Q: What does ωB97M-V//r2SCAN+rVV10 give for the reaction O-[C3H9Si]* + RuCpEt(CO)2 → O-Ru(C5H5)(CO)2* + [C3H9Si]Et (RuCpEt(CO)2 = dicarbonyl(cyclopentadienyl)(ethyl)ruthenium) at a full inhibitor layer of (dimethylamino)trimethylsilane (bound by SiMe3(NMe2) + H* → SiC3H9* + C2H7N; 2.8 per nm²) on amorphous SiO2 with 4.1 OH per nm² (1.45 nm² cell) (remark: not checked against measurements; from a constrained structure, not a true saddle; one patch of a glass that a learned potential made; the slab has a lower form)?
A: The ΔE‡ relative to the separated reactants is 3.15 eV and the energy barrier with respect to the adsorbed state is 3.86 eV.

Q: What does r2SCAN+rVV10 give for the reaction Hf(NEtMe)4 → C12H31HfN4* + H* (by C-H scission; Hf(NEtMe)4 = tetrakis(ethylmethylamido)hafnium) at a full inhibitor layer of pyridine (bound by pyridine → pyridine*; 2.5 per nm²), less one molecule per cell, on bare ruthenium(0001) (simulation cell cross-section 1.57 nm²) (remark: not checked against measurements)?
A: The ΔE‡ relative to the separated reactants is -0.73 eV, the energy barrier with respect to the adsorbed state is 0.68 eV, the shift of the transition-state energy by the inhibitor, inhibited less uninhibited surface, each at its best site is 2.73 eV and the energy change of reaction from isolated reactants to adsorbed products is -1.28 eV.